DFT results

Q: What does r²SCAN give for Ru4SiGe (Pmc21, #26) (SL with (m, n) = (1, 1))?
A: The average distance d_avg from Ge to the 10 nearest atoms is 2.617 Å.